First-principles data

According to TASK, a Si vacancy near the interface of pseudomorphic Si0.75Ge0.25 on Si(001) (7.6 Å into the Si0.75Ge0.25 from interface 1, at a site bonded to 1 Ge + 3 Si) (remark: one site in one model; shallow levels aren't counted) has an equilibrium trap charge state with the Fermi level at Ev of Si0.75Ge0.25 of 0.00 e and a thermodynamically stable charge state at EF = E_CBM in Si0.75Ge0.25 of -2 e.
According to TASK, interstitial H near the interface of SiO2 on Si0.75Ge0.25(110) strained to Si (0.6 Å into the Si0.75Ge0.25 from interface 2, bonded to 1 O at charge +1, bonded to 1 Si at charge -1) (remark: one site in one model; shallow levels aren't counted; its depth differs with its charge) has an equilibrium trap charge state with the Fermi level at Ev of Si0.75Ge0.25 of 1 e and a thermodynamically stable charge state at EF = E_CBM in Si0.75Ge0.25 of -1 e.
According to TASK, a Si dangling bond (backed by two Ge and one Si) with B in place of the Si near the interface of HfO2/SiO2 on Si0.75Ge0.25(001) strained to Si (0.6 Å into the Si0.75Ge0.25 from interface 4, lower (001) face of Si0.75Ge0.25 against SiO2) (remark: one site in one model; shallow levels aren't counted) has an equilibrium trap charge state with the Fermi level at Ev of Si0.75Ge0.25 of 0.00 e and a thermodynamically stable charge state at EF = E_CBM in Si0.75Ge0.25 of -1 e.